Computed values

Crystal	Case	Functional	Lowest Wiberg bond order from Zn to the ligand's ring N	Highest Wiberg bond order from Zn to the ligand's ring N	Zn–O_w Wiberg bond index (min)	Largest Wiberg index between zinc and any aqua ligand
[Zn(CH2N5)2(H2O)4] in aqueous solution	octahedral, singlet, ligand bound by 2 ring N; ligand, in any protonation state: 5-aminotetrazolate	ωB97M-V/SMD//B3LYP-D4 with no outer waters	0.16	0.17	0.09	0.10